Computed values

Calculations on tetragonal CaNi<sub>2</sub>Zn<sub>2</sub> in I4/mmm with DFT (r2SCAN) yield a Ni 3d orbital occupancy per atom of 9.1, a normalized first moment of the occupied Ni 3d projected density of states about E<sub>F</sub> of -1.51 eV, a Zn 3d orbital occupancy per atom of 10 and a normalized first moment of the occupied Zn 3d projected density of states about E<sub>F</sub> of -7.21 eV. Calculations on cubic CaRhPdIn in F-43m with DFT (r2SCAN) yield a plasma frequency of 4.64 eV, a root-mean-square Fermi velocity of 5.11 ×10⁵ m/s and an interconnect figure of merit ρλ of 13.6 ×10⁻¹⁶ Ω m². With DFT (r2SCAN), we obtain for hexagonal Zr<sub>3</sub>Rh<sub>2</sub>IrGa<sub>3</sub> in P-62m a cell volume per atom of 17.0 Å³ per atom. Calculations on FeZn7 in Fm-3m with DFT (r2SCAN) yield a N_3d(E<sub>F</sub>) of Fe in states/(eV·Fe atom) of 0.79 and a N_3d(E<sub>F</sub>) of Zn in states/(eV·Zn atom) of 0.008. With r2SCAN+rVV10, we obtain for SrAgBi in Pnma a principal EFG component V<sub>zz</sub> at the Sr site of -0.84 ×10²¹ V/m², an asymmetry parameter of the electric field gradient at Sr of 0.72, a magnitude of e²qQ/h at the Sr site of 6.22 MHz, a max. NQR freq. (Sr) of 0.992 MHz, a principal EFG component V<sub>zz</sub> at the Ag site of 6.68 ×10²¹ V/m² and an asymmetry parameter of the electric field gradient at Ag of 0.06. Calculations on Tl2MnBr5 in Cm with r2SCAN+U+rVV10 shifted to the HSE06 gap yield a calculated onset–gap separation (E<sub>onset</sub> − E<sub>gap</sub>) of 0.15 eV, a lowest photon energy with direct absorption coefficient α<sub>dir</sub> ≥ 10 μm⁻¹ of 1.37 eV, a coefficient of direct absorption for 589 nm light of 15 per μm and an ideal solar conversion efficiency of a 0.5 micron thick PV cell without phonon-assisted absorption of 28.2 %. Calculations on orthorhombic LaAu<sub>4</sub>Ge<sub>2</sub> in Cmmm with DFT (r2SCAN) yield a shortest Ge–Ge bond length of 2.51 Å, a shortest Au–Ge distance of 2.56 Å and a shortest La–Au distance of 3.34 Å. Calculations on Ti10Ge6C in P-31m with DFT (r2SCAN) yield a N_3d(E<sub>F</sub>) of Ti in states/(eV·Ti atom) of 0.79, a N_4s(E<sub>F</sub>) of Ge in states/(eV·Ge atom) of 0.002, a N_4p(E<sub>F</sub>) of Ge in states/(eV·Ge atom) of 0.067 and a N_2p(E<sub>F</sub>) of C in states/(eV·C atom) of 0.056. With DFT (r2SCAN), we obtain for the 119Sn Mössbauer spectrum of cubic U<sub>3</sub>Rh<sub>4</sub>Sn<sub>13</sub> in Pm-3n a site-averaged isomer shift δ<sub>IS</sub> (CaSnO<sub>3</sub> or SnO<sub>2</sub> reference) of 2.10 mm/s. With DFT (r2SCAN), we obtain for tetragonal Mg<sub>14</sub>ZnIn in P4/mmm a N_3d(E<sub>F</sub>) of Zn in states/(eV·Zn atom) of 0.005, a N_5s(E<sub>F</sub>) of In in states/(eV·In atom) of 0.052 and a N_5p(E<sub>F</sub>) of In in states/(eV·In atom) of 0.53. With DFT (r2SCAN), we obtain for ScMgZn in P-62m a plasma frequency of 3.32 eV, a root-mean-square Fermi velocity of 4.03 ×10⁵ m/s, an interconnect figure of merit ρλ of 19.0 ×10⁻¹⁶ Ω m², a min. plasma freq. of 2.40 eV, a largest principal plasma frequency of 4.65 eV and a ρλ product along the best axis of 10.4 ×10⁻¹⁶ Ω m². With DFT (r2SCAN), we obtain for BaCu6Te6S in P2 a shortest Cu–S distance of 2.26 Å, a shortest Cu–Te distance of 2.57 Å and a shortest Ba–Cu distance of 3.66 Å. Calculations on hexagonal Zr<sub>9</sub>Re<sub>4</sub>B in P6<sub>3</sub>/mmc with DFT (r2SCAN) yield a ⟨ε<sub>2</sub>^inter⟩ (800–2500 nm) of 46. With r2SCAN+rVV10, we obtain for Sc4Sb3Te in Cmmm a formation enthalpy of -1.21 eV per atom. Calculations on monoclinic K<sub>2</sub>Ni<sub>2</sub>NpS<sub>4</sub> in C2/m with hybrid DFT (HSE06) yield a calculated smallest direct gap of 1.86 eV. With DFT (r2SCAN), we obtain for orthorhombic Ti<sub>3</sub>Rh<sub>4</sub>Sn in Pmma a shortest Ti–Rh distance of 2.60 Å and a shortest Rh–Sn distance of 2.73 Å. Calculations on tetragonal dysprosium oxytelluride (Dy<sub>2</sub>O<sub>2</sub>Te) in I4/mmm with DFT (r2SCAN) yield a CBM effective mass of 1.70 m₀. Calculations on Sc2O2Se in P63/mmc with r2SCAN+SOC yield a spin-orbit-induced spin splitting in the valence band of 0.00 meV, a spin-splitting coefficient α<sub>VB</sub> of 0.00 eV Å, a conduction band spin-splitting energy of 0.00 meV and a conduction-band spin-splitting constant α of 0.00 eV Å. Calculations on orthorhombic RbLu<sub>2</sub>CuSeS<sub>3</sub> in Cmcm with r2SCAN+SOC yield a r²SCAN energy gap with spin-orbit interaction of 1.13 eV. With r2SCAN shifted to the HSE06 gap, we obtain for triclinic RbHg<sub>2</sub>InF<sub>8</sub> in P-1 a lowest photon energy with direct absorption coefficient α<sub>dir</sub> ≥ 1 μm⁻¹ of 4.56 eV, a calculated onset–gap separation (E<sub>onset</sub> − E<sub>gap</sub>) of 0.64 eV, a lowest photon energy with direct absorption coefficient α<sub>dir</sub> ≥ 10 μm⁻¹ of 5.78 eV, a coefficient of direct absorption for 589 nm light of 0.00 per μm and an ideal solar conversion efficiency of a 0.5 micron thick PV cell without phonon-assisted absorption of 0.0 %. With r2SCAN+rVV10, we obtain for LiAcCl4 in I41/a a cell volume per atom of 25.9 Å³ per atom. Calculations on tetragonal Hf<sub>2</sub>TiRh<sub>9</sub> in P4/mmm with DFT (r2SCAN) yield a plasma frequency of 5.50 eV, a root-mean-square Fermi velocity of 4.61 ×10⁵ m/s, an interconnect figure of merit ρλ of 8.24 ×10⁻¹⁶ Ω m², a min. plasma freq. of 5.09 eV, a largest principal plasma frequency of 5.70 eV and a ρλ product along the best axis of 7.64 ×10⁻¹⁶ Ω m². Calculations on NaTl₂RhCl₆ in Fm-3m with r2SCAN+rVV10 shifted to the HSE06 gap yield a refractive index n (λ → ∞) of 2.02, an electronic dielectric constant of 4.07, a n(589 nm) of 2.08, an Abbe value of 22, a lowest photon energy with direct absorption coefficient α<sub>dir</sub> ≥ 1 μm⁻¹ of 3.18 eV and a calculated onset–gap separation (E<sub>onset</sub> − E<sub>gap</sub>) of 0.27 eV. Calculations on cubic Sc<sub>4</sub>Ni<sub>7</sub>Ge<sub>6</sub> in Im-3m with DFT (r2SCAN) yield a calculated band gap E<sub>g</sub> of 0.00 eV.